With HSE06-D3(BJ)//r2SCAN+rVV10, we obtain for the reaction O-H* + AlMe3 → O-AlMe2* + CH4 (first ligand exchange) on β-phase Ga2O3(010) surface after hydroxylation, with areal densities of 5.8 nm⁻² for terminal OH and 5.8 nm⁻² for bridging OH (cell cross-section 1.37 nm² parallel to the surface) (remark: r2SCAN+rVV10 missed its lab check on barriers) a transition-state energy relative to the adsorbed state of 0.55 eV, a transition state energy with respect to the isolated reactants of -0.98 eV and a barrier for the back reaction of the adsorbed products of 2.24 eV.

Calculations on the reaction SiH4(g) → SiH3* + H* (dissociative adsorption) at the two atoms of one dimer (bare Ge and bare Ge) on clean Si(001)-2×1, with its top three layers of Ge (2.36 nm² cell) with HSE06-D3(BJ)//r2SCAN+rVV10 (remark: r2SCAN+rVV10 missed its lab check on barriers) yield a transition-state energy relative to the adsorbed state of 0.80 eV, a transition state energy with respect to the isolated reactants of 0.27 eV, an activation energy for the back reaction of 1.85 eV and an overall energy barrier (largest rise from any state to a later one) of 0.80 eV.

With r2SCAN+rVV10, we obtain for the reaction N-H* + In(acac)3 → N-In(acac)2* + Hacac (first ligand exchange) on (0001) surface of β-Si3N4 covered with NH2 (6.0 nm⁻²) and NH (6.0 nm⁻²) (calculated in a cell of 1.50 square nanometers) (remark: this method missed its lab check on barriers; a higher saddle may lie on the way; no saddle was found) a transition-state energy above the adsorbed reactants of 1.85 eV and an overall energy barrier including desorption (largest rise from any state to a subsequent one) of 1.85 eV.

With rev-vdW-DF2//r2SCAN+rVV10, we obtain for the reaction (O)2Zr(C5H5)(NMe2)* + H2O → (O)2Zr(C5H5)(OH)* + HNMe2 (co-reactant's ligand exchange; following O-H* + ZrCp(NMe2)3 → O-Zr(C5H5)(NMe2)2* + HNMe2 and then O-H* + O-Zr(C5H5)(NMe2)2* → (O)2Zr(C5H5)(NMe2)* + HNMe2; the grafted Zr is bonded to two O of the surface) on OH-terminated amorphous SiO2 (4.1 OH nm⁻²) (calculated in a cell of 1.45 square nanometers) (remark: r2SCAN+rVV10 missed its lab check on barriers; a higher saddle may lie on the way; one patch of a glass that a learned potential made; the reference surface relaxed to a lower form) a transition-state energy above the adsorbed reactants of 0.62 eV, an ETS relative to the separated reactants of -0.05 eV, a transition-state energy relative to the adsorbed products of 0.88 eV and an overall energy barrier including desorption (largest rise from any state to a subsequent one) of 0.65 eV.

Calculations on the reaction Se-Se + CH3OH → Se-OCH3 + H-Se of one molecule with one Se-Se bond in GeSe2 with an amorphous structure (at one 2.38 Å bond picked for a low transition state, with the attacked Se bonded to 1 Ge and 1 Se, and the leaving Se to 1 Ge and 1 Se at an angle of 96° to the bond) with PBE0-D3(BJ) on r2SCAN+rVV10 geometries (remark: barely checked against measurements; a learned potential made the glass; probably about 0.2 eV too low, to judge by coupled cluster on molecules; a higher saddle may lie on the way) yield an Ea (from the molecule's lowest state next to the bond) of 2.15 eV.

With HSE06-D3(BJ)//r2SCAN+rVV10, we obtain for the reaction SiH2Cl2 → SiH2Cl* + Cl* (dissociative adsorption) on bare p(2×2)-reconstructed Si(100) with tilted dimers (calculated in a cell of 1.18 square nanometers) (remark: r2SCAN+rVV10 missed its lab check on barriers; a barrierless path may exist) a transition-state energy above the adsorbed reactants of 0.05 eV, an ETS relative to the separated reactants of -0.54 eV, a backward energy barrier of 1.96 eV and an overall energy barrier (largest rise from any state to a subsequent one) of 0.05 eV.

Calculations on the ligand transfer F* + TaCl5 → Cl* + TaFCl4, which hands Cl to a top La atom (originally bonded to 9 F) on LaF3(0001) (simulation cell with a 1.33 nm² cross-section parallel to the surface) with r2SCAN+rVV10 (remark: this method missed its lab check on barriers; a higher saddle may lie on the way; a lower path may exist; other bonds change too; the saddle may be that of another motion) yield a ΔE‡ relative to the adsorbed state of 0.72 eV, a TS energy relative to separated reactants of -1.18 eV, an ETS − E_products(ads) of 1.28 eV and an overall barrier including desorption (largest rise from any state to a later one) of 1.99 eV.

Calculations on the etch step (*Ge)2(*GeH)Ge(SH) + HBr(g) → (*Ge)2GeBr(SH) + *GeH2 (HBr breaking the Ge-Ge dimer bond) on Ge(100)-(2×1), with one SH and one H on each dimer, and every SH on the same side of the row (at a site where one Ge atom starts bonded to S at 2.26, Ge at 2.45, Ge at 2.46, Ge at 2.50 Å, 1.28 nm² cell) with rev-vdW-DF2//r2SCAN+rVV10 (remark: r2SCAN+rVV10 missed its lab check on barriers; a lower path may exist) yield a ΔE‡ relative to the adsorbed state of 1.14 eV, a TS energy relative to separated reactants of 0.80 eV and an energy barrier for the back reaction of 0.81 eV.

Calculations on the reaction Si-O + H2S → Si-SH + H-O of one molecule with one Si-O bond in Si2N2O with an amorphous structure (bond with the minimum transition-state energy among those sampled) with r2SCAN+rVV10 (remark: barely checked against measurements; a learned potential made the glass; probably about 0.2 eV too low, to judge by coupled cluster on molecules; the attacked bond doesn't fully break) yield an Ea (from the molecule's lowest state next to the bond) of 0.58 eV.

With r2SCAN+rVV10, we obtain for the reaction NH3(g) + Cl* → NH2* + HCl(g) (exchange with a surface group; the molecule's H atom bonds to the surface group's Cl atom, and the rest of the molecule stays on the surface) at a surface In atom on otherwise clean InN(11-20) (a neighbouring N bears H, 1.40 nm² cell) (remark: not checked against measurements; no saddle was found; the reference surface relaxed to a lower form; the surface rearranged as it relaxed) a transition-state energy relative to the adsorbed state of 3.08 eV.

With RPBE//r2SCAN+rVV10, we obtain for the reaction Et* + H* → C2H6 (ligand's removal by adsorbed hydrogen; following C2H6 → Et* + H*) on bare Ta(110) (1.23 nm² cell) (remark: not checked against measurements) an activation barrier of 1.73 eV and a barrier for the back reaction of the adsorbed products of 1.00 eV.

Calculations on the reaction Si-O + NH3 → Si-NH2 + H-O of one molecule with one Si-O bond in Hf2Si2O5N2 with an amorphous structure (at a representative 1.59 Å Si–O bond, attacked Si coordinated by 4 O, leaving O by 1 Si and 1 Hf, Si–O–Hf angle 129°) with r2SCAN+rVV10 (remark: barely checked against measurements; a learned potential made the glass; other bonds change too; probably about 0.2 eV too low, to judge by coupled cluster on molecules; the search is unsure in glasses with a metal; the highest of 2 saddles; includes the molecule's move from another atom, where it may react more easily; a higher saddle may lie on the way) yield an Ea (from the molecule's lowest state next to the bond) of 1.67 eV.

Calculations on the reaction C2H2(g) → C2H2* (addition to dangling bonds; one C atom bonds to the bare site) at a bare Si atom on 3C-SiC(001)-2×1, otherwise covered with H (H* on an Si next to the site, 1.52 nm² cell) with r2SCAN+rVV10 (remark: this method missed its lab check on barriers) yield a transition-state energy relative to the adsorbed state of 0.11 eV, a transition state energy with respect to the isolated reactants of -0.07 eV, an activation energy for the back reaction of 1.07 eV and an overall energy barrier (largest rise from any state to a later one) of 0.11 eV.

Calculations on the reaction PH2* → PH* + H* (decomposition of an adsorbed fragment; the group's H moves to a surface C atom that is bonded to its site) at two bonded surface atoms (C-PH2 and bare C) on diamond(110) that is otherwise H-covered (calculated in a cell of 1.07 square nanometers) with rev-vdW-DF2//r2SCAN+rVV10 (remark: r2SCAN+rVV10 missed its lab check on barriers) yield an activation energy of 0.61 eV and a backward energy barrier of 1.31 eV.

Calculations on the reaction Si-O + H2O → Si-OH + H-O of one molecule with one Si-O bond in TiSi2O6 with an amorphous structure (one site chosen for a low-lying TS, bond length 1.61 Å, attacked Si neighbors: 4 O, leaving O neighbors: 1 Si + 2 Ti, angles to the bond: 111°, 138°) with r2SCAN on r2SCAN+rVV10 geometries (remark: barely checked against measurements; a learned potential made the glass; other bonds change too; probably about 0.2 eV too low, to judge by coupled cluster on molecules; the search is unsure in glasses with a metal; includes the molecule's move from another atom, where it may react more easily; the attacked bond doesn't fully break) yield an Ea (from the molecule's lowest state next to the bond) of 0.94 eV.

Calculations on the reaction Ga(C2H5)3(g) → Ga(C2H5)2* + C2H5* (dissociative adsorption; Ga(C2H5)2 goes to the As atom and C2H5 to the Ga atom) at two top atoms that face each other across a trough (bare Ga and bare As) on clean GaAs (110) facet (cell cross-section 1.35 nm² parallel to the surface) with RPBE//r2SCAN+rVV10 (remark: r2SCAN+rVV10 missed its lab check on barriers) yield a transition-state energy relative to the adsorbed state of 0.06 eV, a transition state energy with respect to the isolated reactants of 0.41 eV, an activation energy for the back reaction of 0.22 eV and an overall energy barrier (largest rise from any state to a later one) of 0.41 eV.

With ωB97M-V//r2SCAN+rVV10, we obtain for the etch step CHF3(g) → CHF2 (on 1 P) + F (on 1 In) (CHF3 breaking its C-F bond) on bare InP(110) (1.47 nm² cell) (remark: not checked against measurements) a ΔE‡ relative to the adsorbed state of 1.49 eV, a TS energy relative to separated reactants of 1.12 eV, an energy barrier for the back reaction of 1.93 eV and an overall barrier (largest rise from any state to a later one) of 1.49 eV.

With HSE06-D3(BJ)//r2SCAN+rVV10, we obtain for the ligand transfer O* + PCl3 → O-PCl2* + Cl*, which hands Cl to a top Y atom (originally bonded to 5 O) on pristine bixbyite Y2O3(111) surface (simulation cell with a 1.94 nm² cross-section parallel to the surface) (remark: not checked against measurements; a barrierless path may exist; a lower path may exist; the ligand ends on another atom) a ΔE‡ relative to the adsorbed state of 0.20 eV, a TS energy relative to separated reactants of -1.08 eV, an energy barrier for the back reaction of 2.81 eV and an overall barrier (largest rise from any state to a later one) of 0.20 eV.

With HSE06-D3(BJ)//r2SCAN+rVV10, we obtain for the reaction CH3* + H* → CH4(g) (recombinative desorption) at two bonded surface atoms (Ga-CH3 and N-H) on otherwise adsorbate-free GaN(10-10) slab with an applied in-plane strain of +1.5% (cell cross-section 1.35 nm² parallel to the surface) (remark: r2SCAN+rVV10 missed its lab check on barriers) an activation barrier of 2.42 eV and a barrier for the back reaction of the adsorbed products of 1.00 eV.

Calculations on the ligand transfer F* + GaCl3 → Cl* + GaFCl2, which hands Cl to a top Zn atom (originally bonded to 5 F) on ZnF2(110) (simulation cell with a 1.65 nm² cross-section parallel to the surface) with r2SCAN+rVV10 (remark: this method missed its lab check on barriers; no saddle was found) yield a ΔE‡ relative to the adsorbed state of 2.25 eV.

Calculations on the reaction H2(g) + CH3* → H* + CH4(g) (exchange with a surface group; the molecule's H atom bonds to the surface group's C atom, and the rest of the molecule stays on the surface) at a surface In atom on otherwise clean InSb(110) (a neighbouring Sb bears H, 1.80 nm² cell) with r2SCAN+rVV10 (remark: not checked against measurements) yield a transition-state energy relative to the adsorbed state of 1.33 eV, a transition state energy with respect to the isolated reactants of 1.25 eV, a barrier for the back reaction of the adsorbed products of 1.61 eV and an overall energy barrier including desorption (largest rise from any state to a later one) of 1.33 eV.

Calculations on the reaction AlMe2(OiPr) → AlMe(OiPr)* + Me* (dissociative adsorption) on clean Al(111) (cell cross-section 1.10 nm² parallel to the surface) with RPBE//r2SCAN+rVV10 (remark: r2SCAN+rVV10 missed its lab check on barriers) yield a transition-state energy relative to the adsorbed state of 0.64 eV, a transition state energy with respect to the isolated reactants of 0.31 eV and an activation energy for the back reaction of 0.13 eV.

Calculations on the ligand transfer F* + Al(CH3)3 → CH3* + AlF(CH3)2, which hands CH3 to a top Zr atom (originally bonded to 6 F; already with 1 CH3 in place of as many F) on β-ZrF4 (100) surface (simulation cell with a 1.54 nm² cross-section parallel to the surface) with RPBE//r2SCAN+rVV10 (remark: r2SCAN+rVV10 missed its lab check on barriers; a lower path may exist) yield a ΔE‡ relative to the adsorbed state of 0.79 eV, a TS energy relative to separated reactants of 0.91 eV and an ETS − E_products(ads) of 0.10 eV.

Calculations on the reaction Zn-O + H2 → Zn-H + H-O of one molecule with one Zn-O bond in Zn2SiO4 with an amorphous structure (one Zn–O bond (3.36 Å, chosen for a low saddle-point energy), Zn under attack 3-fold coordinated by O, leaving O shared by 1 Si and 2 Zn at 65°, 113° and 139° to the bond) with r2SCAN+rVV10 (remark: barely checked against measurements; a learned potential made the glass; other bonds change too; probably about 0.2 eV too low, to judge by coupled cluster on molecules; the search is unsure in glasses with a metal; reducing the cations instead may be far more favourable; the attacked bond doesn't fully break; a higher saddle may lie on the way) yield an Ea (from the molecule's lowest state next to the bond) of 0.28 eV.

Calculations on the reaction O-H* + Si2Cl6 → O-Si(SiCl3)Cl2* + HCl (first ligand exchange; SiCl3 = trichlorosilyl) on amorphous InGaZnO4 surface with an OH density of 6.9 nm⁻² (cell cross-section 1.16 nm² parallel to the surface) with r2SCAN+rVV10 (remark: this method missed its lab check on barriers; a barrierless path may exist; a higher saddle may lie on the way; a lower path may exist; a more strongly bound state lies off this path; one patch of a glass that a learned potential made) yield a transition-state energy relative to the adsorbed state of 0.81 eV and an overall energy barrier including desorption (largest rise from any state to a later one) of 0.81 eV.

With RPBE//r2SCAN+rVV10, we obtain for the reaction Sn (second layer) + Si (top layer) → Sn (top layer) + Si (second layer) (direct exchange between the top two layers; the two bonded atoms swap places directly, with no adatom or vacancy to help) on clean Si(001)-2×1, strained by −1.5% in its plane (2.29 nm² cell) (remark: not checked against measurements; a bare dimer is flat rather than buckled in some state; a spin crossing wasn't calculated; a structure isn't fully relaxed; its electronic state is in doubt) a kinetic barrier, largest minimum-to-TS energy rise of 0.95 eV and an E_rev‡, largest minimum-to-saddle rise of 1.49 eV.

With HSE06-D3(BJ)//r2SCAN+rVV10, we obtain for the reaction H* + H* → H2(g) (recombinative desorption) at two top atoms that face each other across a trough (Ga-H and P-H) on (110) surface of GaP, otherwise clean (calculated in a cell of 1.25 square nanometers) (remark: r2SCAN+rVV10 missed its lab check on barriers) an activation energy of 0.85 eV.

Calculations on the reaction O-H* + TiCl4 → O-TiCl3* + HCl (first ligand exchange) on amorphous Al2O3 surface with an OH density of 7.2 nm⁻² (cell cross-section 1.11 nm² parallel to the surface) with rev-vdW-DF2//r2SCAN+rVV10 (remark: r2SCAN+rVV10 missed its lab check on barriers; a lower path may exist; one patch of a glass that a learned potential made; other bonds change too) yield a transition-state energy relative to the adsorbed state of 0.55 eV, a transition state energy with respect to the isolated reactants of -0.73 eV, a barrier for the back reaction of the adsorbed products of 0.31 eV and an overall energy barrier including desorption (largest rise from any state to a later one) of 0.55 eV.

Calculations on the reaction ZnEt2 → ZnEt* + Et* (dissociative adsorption) on monolayer h-BN (calculated in a cell of 1.35 square nanometers) with rev-vdW-DF2//r2SCAN+rVV10 (remark: r2SCAN+rVV10 missed its lab check on barriers) yield a transition-state energy above the adsorbed reactants of 1.45 eV, an ETS relative to the separated reactants of 0.98 eV, a backward energy barrier of 0.12 eV and an overall energy barrier (largest rise from any state to a subsequent one) of 1.45 eV.

With rev-vdW-DF2//r2SCAN+rVV10, we obtain for the etch step *InF2 + HF(g) → *InF2-F + H (on 1 O), where F is shared with In and In (HF splitting its H-F bond; once the site has reacted with 2 HF) on pristine (111) facet of bixbyite-phase In2O3 (computational cell spanning 1.78 nm² in the surface plane) (remark: not checked against measurements; a lower path may exist) an intrinsic activation barrier (referenced to the adsorbed reactants) of 1.46 eV, a barrier height relative to the separated reactants of 0.42 eV and an energy barrier for the reverse reaction of 0.45 eV.

Calculations on the reaction Si-O + NH3 → Si-NH2 + H-O of one molecule with one Si-O bond in Y2Si2O7 with an amorphous structure (one site chosen for a low-lying TS, bond length 1.61 Å, attacked Si neighbors: 4 O, leaving O neighbors: 1 Si + 2 Y, angles to the bond: 88°, 141°) with r2SCAN+rVV10 (remark: barely checked against measurements; a learned potential made the glass; other bonds change too; probably about 0.2 eV too low, to judge by coupled cluster on molecules; the search is unsure in glasses with a metal; the highest of 2 saddles; includes the molecule's move from another atom, where it may react more easily; the attacked bond doesn't fully break) yield an Ea (from the molecule's lowest state next to the bond) of 1.17 eV.

With r2SCAN+rVV10, we obtain for the reaction SiH3* → SiH2* + H* (further dissociation; following SiH3(NiPr2) → SiH3* + NiPr2*; the grafted Si is bonded to one O of the surface) on bare anatase TiO2 (101) slab (cell cross-section 1.16 nm² parallel to the surface) (remark: not checked against measurements) an activation barrier of 0.97 eV and an activation energy for the back reaction of 0.01 eV.